DFT results

* diamond-cubic Ge in Fd$\bar{3}$m, point defect Ag$_{Ge}$, at the measured lattice, charge +1, atom: Ge with 1 Ag at 2.43 Å and 3 Ge at 2.44 Å, 2.4 Å from the defect: r2SCAN (remark: the ground state's spin is unsure) QTAIM atomic charge of Ge in the ground state -0.01 e, change in Ge Bader charge relative to the perfect crystal -0.01 e
* orthorhombic Mo$_{2}$C in Pbcn, diffusion of interstitial germanium, b > c > a: r2SCAN Bader atomic charge of germanium in the transition-state configuration -0.19 e, magnetic moment of Ge at the transition state 0 μ_B, transition-state relaxation volume 17.0 Å^3, d$_{min}$(Ge-Mo) at the TS 2.25 Å, d$_{min}$(Ge-C) at the TS 2.77 Å